First-principles data

RPBE gives vanadium (V, which isn't a vacancy) on Ru's site in hcp Ru (P63/mmc) (remark: the same calculation in PBEsol missed its lab check) a lowest eigenvalue of the elastic dipole tensor (positive for lattice expansion) of -0.9 eV, a second-largest principal component of the elastic dipole tensor (positive if the defect expands the lattice) of -0.9 eV and a maximum eigenvalue of the elastic dipole tensor Pij (positive = expansive) of -0.2 eV.

DD-r2SCAN predicts that Ta on Hf's site in HfO2 (Pca21) (in its lowest form at each charge) (remark: the supercell may bias an open shell's anisotropy; not checked against measurements) has a lowest principal value of the force dipole tensor at defect charge q = 0 (positive when it dilates the crystal) of -3.7 eV, a median of the three elastic dipole tensor eigenvalues for the defect with charge 0 (positive when the crystal tends to expand) of -2.0 eV and a maximum eigenvalue of the elastic dipole tensor Pij for q = 0 (positive = expansive) of -1.6 eV.

DD-r2SCAN predicts that a carbon divacancy in 4H-SiC (P6₃mc) (minimum-energy configuration at every charge state) (remark: not checked against measurements) has a minimum principal component of the elastic dipole tensor, charge state +1, Fermi level at the valence band maximum (positive for expansion) of -23.7 eV, an intermediate principal value of the elastic dipole tensor (positive = expansive) for charge state +1, Fermi level at the VBM of -1.0 eV and a P1 in the +1 charge state for EF = Ev (elastic dipole principal values ordered P1 ≥ P2 ≥ P3, positive for dilatation of the crystal) of 13.1 eV.

DD-r2SCAN predicts that nickel replacing gallium in β-Ga₂O₃ (minimum-energy configuration at every charge state) (remark: not checked against measurements) has a minimum principal component of the elastic dipole tensor, charge state +1, Fermi level at the valence band maximum (positive for expansion) of -7.1 eV, an intermediate principal value of the elastic dipole tensor (positive = expansive) for charge state +1, Fermi level at the VBM of -7.0 eV and a P1 in the +1 charge state for EF = Ev (elastic dipole principal values ordered P1 ≥ P2 ≥ P3, positive for dilatation of the crystal) of -4.9 eV.

GGA-PBEsol predicts that a helium interstitial in face-centered cubic Ir (ground-state configuration along the migration path) (remark: this method missed its lab check) has a lowest eigenvalue of the elastic dipole tensor (positive for lattice expansion) of 11.6 eV, a second-largest principal component of the elastic dipole tensor (positive if the defect expands the lattice) of 16.2 eV and a maximum eigenvalue of the elastic dipole tensor Pij (positive = expansive) of 22.8 eV.

GGA-PBEsol predicts that a complex of a silicon-site vacancy and germanium replacing silicon in MnP-type NiSi (Pnma) (ground-state configuration along the migration path) (remark: a rival form or path lies close; not checked against measurements) has a lowest eigenvalue of the elastic dipole tensor (positive for lattice expansion) of -6.2 eV, a second-largest principal component of the elastic dipole tensor (positive if the defect expands the lattice) of -4.4 eV and a maximum eigenvalue of the elastic dipole tensor Pij (positive = expansive) of 1.0 eV.

GGA-PBEsol predicts that a tungsten interstitial in theta-Al₂O₃ (C2/m) (ground-state configuration along the migration path) (remark: a rival form or path lies close; the supercell may bias an open shell's anisotropy; not checked against measurements) has a minimum principal component of the elastic dipole tensor, charge state +2, Fermi level at the valence band maximum (positive for expansion) of 16.9 eV, an intermediate principal value of the elastic dipole tensor (positive = expansive) for charge state +2, Fermi level at the VBM of 27.0 eV and a P1 in the +2 charge state for EF = Ev (elastic dipole principal values ordered P1 ≥ P2 ≥ P3, positive for dilatation of the crystal) of 30.8 eV.

DD-r2SCAN predicts that interstitial B in zinc-blende SiGe (F-43m) (an ordered alloy, in its lowest form at each charge) (remark: not checked against measurements) has a minimum principal component of the elastic dipole tensor, charge state -1, Fermi level at the valence band maximum (positive for expansion) of -7.2 eV, an intermediate principal value of the elastic dipole tensor (positive = expansive) for charge state -1, Fermi level at the VBM of -5.4 eV and a P1 in the -1 charge state for EF = Ev (elastic dipole principal values ordered P1 ≥ P2 ≥ P3, positive for dilatation of the crystal) of 17.6 eV.

DD-r2SCAN gives a complex of an arsenic-site vacancy and nitrogen replacing arsenic in zinc-blende GaAs (minimum-energy configuration at every charge state) a minimum principal component of the elastic dipole tensor, charge state +1, Fermi level at the valence band maximum (positive for expansion) of -24.9 eV, an intermediate principal value of the elastic dipole tensor (positive = expansive) for charge state +1, Fermi level at the VBM of -14.9 eV and a P1 in the +1 charge state for EF = Ev (elastic dipole principal values ordered P1 ≥ P2 ≥ P3, positive for dilatation of the crystal) of -9.7 eV.

HSE gives a magnesium interstitial in rutile SnO₂ (ground-state configuration along the migration path) (remark: not checked against measurements) a minimum principal component of the elastic dipole tensor, charge state +2, Fermi level at the valence band maximum (positive for expansion) of 2.9 eV, an intermediate principal value of the elastic dipole tensor (positive = expansive) for charge state +2, Fermi level at the VBM of 8.6 eV and a P1 in the +2 charge state for EF = Ev (elastic dipole principal values ordered P1 ≥ P2 ≥ P3, positive for dilatation of the crystal) of 16.0 eV.

r²SCAN gives copper replacing gallium in wurtzite GaN (minimum-energy configuration at every charge state) (remark: not checked against measurements) a lowest principal value of the force dipole tensor at defect charge q = 0 (positive when it dilates the crystal) of -1.8 eV, a median of the three elastic dipole tensor eigenvalues for the defect with charge 0 (positive when the crystal tends to expand) of -1.4 eV and a maximum eigenvalue of the elastic dipole tensor Pij for q = 0 (positive = expansive) of 3.9 eV.

HSE gives yttrium replacing silicon in quartz (SiO₂) (P3₂21) (minimum-energy configuration at every charge state) (remark: the supercell may bias an open shell's anisotropy; not checked against measurements) a lowest principal value of the force dipole tensor at defect charge q = 0 (positive when it dilates the crystal) of -3.6 eV, a median of the three elastic dipole tensor eigenvalues for the defect with charge 0 (positive when the crystal tends to expand) of 2.7 eV and a maximum eigenvalue of the elastic dipole tensor Pij for q = 0 (positive = expansive) of 13.1 eV.

r²SCAN predicts that a carbon interstitial in CuAu-I ordered InGaAs₂ (P-4m2) (alloy with ordered site occupancies, in the most stable geometry found along its diffusion pathway) (remark: a rival form or path lies close; not checked against measurements) has a minimum principal component of the elastic dipole tensor, charge state +2, Fermi level at the valence band maximum (positive for expansion) of -1.5 eV, an intermediate principal value of the elastic dipole tensor (positive = expansive) for charge state +2, Fermi level at the VBM of 6.8 eV and a P1 in the +2 charge state for EF = Ev (elastic dipole principal values ordered P1 ≥ P2 ≥ P3, positive for dilatation of the crystal) of 17.4 eV.

r²SCAN predicts that Pd on Si's site in beta-Si3N4 (P63/m) (in its lowest form at each charge) (remark: the spin is unsure; the supercell may bias an open shell's anisotropy; not checked against measurements) has a minimum principal component of the elastic dipole tensor, charge state -1, Fermi level at the valence band maximum (positive for expansion) of 14.1 eV, an intermediate principal value of the elastic dipole tensor (positive = expansive) for charge state -1, Fermi level at the VBM of 21.6 eV and a P1 in the -1 charge state for EF = Ev (elastic dipole principal values ordered P1 ≥ P2 ≥ P3, positive for dilatation of the crystal) of 21.7 eV.

r²SCAN predicts that a beryllium-site vacancy in bromellite (BeO) (minimum-energy configuration at every charge state) (remark: not checked against measurements) has a lowest principal value of the force dipole tensor at defect charge q = 0 (positive when it dilates the crystal) of 1.2 eV, a median of the three elastic dipole tensor eigenvalues for the defect with charge 0 (positive when the crystal tends to expand) of 2.1 eV and a maximum eigenvalue of the elastic dipole tensor Pij for q = 0 (positive = expansive) of 5.3 eV.

r²SCAN gives a nitrogen-vacancy complex in Si-I (minimum-energy configuration at every charge state) (remark: the spin is unsure) a minimum principal component of the elastic dipole tensor, charge state -1, Fermi level at the valence band maximum (positive for expansion) of -41.8 eV, an intermediate principal value of the elastic dipole tensor (positive = expansive) for charge state -1, Fermi level at the VBM of -23.1 eV and a P1 in the -1 charge state for EF = Ev (elastic dipole principal values ordered P1 ≥ P2 ≥ P3, positive for dilatation of the crystal) of -7.3 eV.

DD-r2SCAN gives a complex of a hydrogen interstitial and an indium-site vacancy in zinc-blende InP (F-43m) (minimum-energy configuration at every charge state) a minimum principal component of the elastic dipole tensor, charge state -2, Fermi level at the valence band maximum (positive for expansion) of -7.3 eV, an intermediate principal value of the elastic dipole tensor (positive = expansive) for charge state -2, Fermi level at the VBM of -5.2 eV and a P1 in the -2 charge state for EF = Ev (elastic dipole principal values ordered P1 ≥ P2 ≥ P3, positive for dilatation of the crystal) of -5.2 eV.

HSE predicts that a complex of a fluorine interstitial and fluorine replacing oxygen in bixbyite In₂O₃ (minimum-energy configuration at every charge state) (remark: the supercell may bias an open shell's anisotropy; not checked against measurements) has a minimum principal component of the elastic dipole tensor, charge state +1, Fermi level at the valence band maximum (positive for expansion) of 5.8 eV, an intermediate principal value of the elastic dipole tensor (positive = expansive) for charge state +1, Fermi level at the VBM of 10.2 eV and a P1 in the +1 charge state for EF = Ev (elastic dipole principal values ordered P1 ≥ P2 ≥ P3, positive for dilatation of the crystal) of 13.8 eV.

r²SCAN predicts that Ca on Zn's site next to a vacancy of Zn in wurtzite ZnO (P63mc) (in the lowest form on its migration path) (remark: a rival form or path lies close; not checked against measurements) has a minimum principal component of the elastic dipole tensor, charge state -2, Fermi level at the valence band maximum (positive for expansion) of -1.4 eV, an intermediate principal value of the elastic dipole tensor (positive = expansive) for charge state -2, Fermi level at the VBM of 8.7 eV and a P1 in the -2 charge state for EF = Ev (elastic dipole principal values ordered P1 ≥ P2 ≥ P3, positive for dilatation of the crystal) of 8.9 eV.

GGA-PBEsol predicts that a hydrogen interstitial in hexagonal La₂O₃ (ground-state configuration along the migration path) (remark: not checked against measurements) has a minimum principal component of the elastic dipole tensor, charge state -1, Fermi level at the valence band maximum (positive for expansion) of 0.8 eV, an intermediate principal value of the elastic dipole tensor (positive = expansive) for charge state -1, Fermi level at the VBM of 4.1 eV and a P1 in the -1 charge state for EF = Ev (elastic dipole principal values ordered P1 ≥ P2 ≥ P3, positive for dilatation of the crystal) of 4.1 eV.

DD-r2SCAN gives a sulfur-site vacancy in zinc-blende ZnS (F-43m) (minimum-energy configuration at every charge state) (remark: not checked against measurements) a lowest principal value of the force dipole tensor at defect charge q = 0 (positive when it dilates the crystal) of -11.6 eV, a median of the three elastic dipole tensor eigenvalues for the defect with charge 0 (positive when the crystal tends to expand) of -11.6 eV and a maximum eigenvalue of the elastic dipole tensor Pij for q = 0 (positive = expansive) of -5.3 eV.

GGA-PBEsol gives a titanium-on-silicon antisite defect in C54-TiSi₂ (remark: not checked against measurements) a lowest eigenvalue of the elastic dipole tensor (positive for lattice expansion) of 0.7 eV, a second-largest principal component of the elastic dipole tensor (positive if the defect expands the lattice) of 4.0 eV and a maximum eigenvalue of the elastic dipole tensor Pij (positive = expansive) of 11.6 eV.

DD-r2SCAN predicts that chromium replacing gallium in InGaZnO₄ (P2/m) (ordered cations, ground-state configuration in each charge state) (remark: the supercell may bias an open shell's anisotropy; not checked against measurements) has a minimum principal component of the elastic dipole tensor, charge state +1, Fermi level at the valence band maximum (positive for expansion) of -2.0 eV, an intermediate principal value of the elastic dipole tensor (positive = expansive) for charge state +1, Fermi level at the VBM of -0.2 eV and a P1 in the +1 charge state for EF = Ev (elastic dipole principal values ordered P1 ≥ P2 ≥ P3, positive for dilatation of the crystal) of 3.5 eV.

HSE predicts that strontium replacing aluminum in wurtzite AlN (minimum-energy configuration at every charge state) (remark: not checked against measurements) has a minimum principal component of the elastic dipole tensor, charge state +1, Fermi level at the valence band maximum (positive for expansion) of 18.3 eV, an intermediate principal value of the elastic dipole tensor (positive = expansive) for charge state +1, Fermi level at the VBM of 19.1 eV and a P1 in the +1 charge state for EF = Ev (elastic dipole principal values ordered P1 ≥ P2 ≥ P3, positive for dilatation of the crystal) of 26.2 eV.

r²SCAN gives iridium replacing molybdenum in alpha-MoSi₂ (I4/mmm) (remark: not checked against measurements) a lowest eigenvalue of the elastic dipole tensor (positive for lattice expansion) of -5.9 eV, a second-largest principal component of the elastic dipole tensor (positive if the defect expands the lattice) of 1.1 eV and a maximum eigenvalue of the elastic dipole tensor Pij (positive = expansive) of 1.1 eV.

HSE predicts that a hydrogen interstitial in baddeleyite (ZrO₂) (minimum-energy configuration at every charge state) (remark: not checked against measurements) has a minimum principal component of the elastic dipole tensor, charge state +1, Fermi level at the valence band maximum (positive for expansion) of -1.5 eV, an intermediate principal value of the elastic dipole tensor (positive = expansive) for charge state +1, Fermi level at the VBM of 1.6 eV and a P1 in the +1 charge state for EF = Ev (elastic dipole principal values ordered P1 ≥ P2 ≥ P3, positive for dilatation of the crystal) of 5.4 eV.

GGA-PBEsol gives a phosphorus interstitial in diamond-cubic Ge (ground-state configuration along the migration path) (remark: a rival form or path lies close; the same calculation in r2SCAN missed its lab check) a minimum principal component of the elastic dipole tensor, charge state +1, Fermi level at the valence band maximum (positive for expansion) of 6.7 eV, an intermediate principal value of the elastic dipole tensor (positive = expansive) for charge state +1, Fermi level at the VBM of 8.9 eV and a P1 in the +1 charge state for EF = Ev (elastic dipole principal values ordered P1 ≥ P2 ≥ P3, positive for dilatation of the crystal) of 15.9 eV.

RPBE gives a complex of a titanium-site vacancy and zinc replacing titanium in rock-salt TiN (ground-state configuration along the migration path) (remark: a rival form or path lies close; not checked against measurements) a lowest eigenvalue of the elastic dipole tensor (positive for lattice expansion) of -5.1 eV, a second-largest principal component of the elastic dipole tensor (positive if the defect expands the lattice) of -2.3 eV and a maximum eigenvalue of the elastic dipole tensor Pij (positive = expansive) of -2.3 eV.

r²SCAN predicts that an aluminum interstitial in rutile GeO₂ (P4₂/mnm) (ground-state configuration along the migration path) (remark: not checked against measurements) has a minimum principal component of the elastic dipole tensor, charge state +3, Fermi level at the valence band maximum (positive for expansion) of 9.0 eV, an intermediate principal value of the elastic dipole tensor (positive = expansive) for charge state +3, Fermi level at the VBM of 19.4 eV and a P1 in the +3 charge state for EF = Ev (elastic dipole principal values ordered P1 ≥ P2 ≥ P3, positive for dilatation of the crystal) of 35.1 eV.

DD-r2SCAN predicts that Ni on Si's site in Si2N2O (Cmc21) (in its lowest form at each charge) (remark: the supercell may bias an open shell's anisotropy; not checked against measurements) has a minimum principal component of the elastic dipole tensor, charge state -2, Fermi level at the valence band maximum (positive for expansion) of 8.9 eV, an intermediate principal value of the elastic dipole tensor (positive = expansive) for charge state -2, Fermi level at the VBM of 12.6 eV and a P1 in the -2 charge state for EF = Ev (elastic dipole principal values ordered P1 ≥ P2 ≥ P3, positive for dilatation of the crystal) of 20.4 eV.

HSE gives Al on C's site next to As on C's site in C (Fd-3m) (in its lowest form at each charge) (remark: the pair may not be bound) a minimum principal component of the elastic dipole tensor, charge state +1, Fermi level at the valence band maximum (positive for expansion) of 30.8 eV, an intermediate principal value of the elastic dipole tensor (positive = expansive) for charge state +1, Fermi level at the VBM of 66.2 eV and a P1 in the +1 charge state for EF = Ev (elastic dipole principal values ordered P1 ≥ P2 ≥ P3, positive for dilatation of the crystal) of 66.2 eV.

GGA-PBEsol gives a complex of a gallium-site vacancy and germanium replacing gallium in zinc-blende GaP (ground-state configuration along the migration path) (remark: not checked against measurements) a minimum principal component of the elastic dipole tensor, charge state -2, Fermi level at the valence band maximum (positive for expansion) of -9.5 eV, an intermediate principal value of the elastic dipole tensor (positive = expansive) for charge state -2, Fermi level at the VBM of -9.1 eV and a P1 in the -2 charge state for EF = Ev (elastic dipole principal values ordered P1 ≥ P2 ≥ P3, positive for dilatation of the crystal) of -8.8 eV.